Simulation summary

* LiIn2AsS2 [I-4m2]: LDA formation energy -0.73 eV/atom
* ordered Si0.5Ge0.5 [R3m]: HSE06 formation energy 0.01 eV/atom
* AuIn2AsS2 [I-4m2]: HSE06 (remark: doubtful: it includes the strain energy of another functional's geometry) formation energy -0.34 eV/atom
* ScMg3AlO6 [R3m]: PBEsol formation energy -3.00 eV/atom
* YPd2Ge2 [I4/mmm]: r2SCAN-L formation energy -0.75 eV/atom
* DyPdCu3Au [R3m]: GAM (remark: doubtful: it includes the strain energy of another functional's geometry) formation energy -0.18 eV/atom
* Sc2Zn2O5 [P-3m1]: LDA formation energy -2.77 eV/atom
* ordered Cs0.75Na0.25O2 [C2/m]: PBEsol formation energy -0.82 eV/atom
* Sc4PtAg3 [P4/mmm]: PET-OMAD-S (machine-learned potential) formation energy -0.54 eV/atom
* YFeI [P-3m1]: rev-vdW-DF2 formation energy -0.91 eV/atom
* Ta3Cd2 [I4/mmm]: SCAN (remark: doubtful: it includes the strain energy of another functional's geometry) formation energy 0.17 eV/atom
* Pt5Al6 [Immm]: PBEsol formation energy -0.94 eV/atom
* Mg4ScAlO7 [P6_3/mmc]: rSCAN (remark: doubtful: it includes the strain energy of another functional's geometry) formation energy -3.16 eV/atom
* Sc2Cu2Al2InSn [Cmmm]: r2SCAN formation energy -0.34 eV/atom
* HfSi5C3Ge3 [P3m1]: r2SCAN formation energy 0.18 eV/atom
* Mg3Cu2Pb2P4 [P-3m1]: PET-OMat-S (machine-learned potential) formation energy -0.31 eV/atom
* Li5Al2 [C2/c]: r2SCAN formation energy -0.12 eV/atom
* Sc2CoGa [P4/mmm]: MS-B86bl formation energy -0.55 eV/atom
* Hf4ZrBN4 [I4/m]: r2SCAN formation energy -1.79 eV/atom
* Ag2GeS2Te [Imm2]: PET-MAD-S 1.6 (machine-learned potential) formation energy -0.24 eV/atom
* cubic perovskite KMgCl3: HSE06 formation energy -2.04 eV/atom
* Mo3Si4C7 [R3m]: PBEsol formation energy 0.14 eV/atom
* ScAgIn2 [Fm-3m]: MS0 formation energy -0.28 eV/atom
* CsTaF3 [P63/mmc]: r2SCAN formation energy -2.34 eV/atom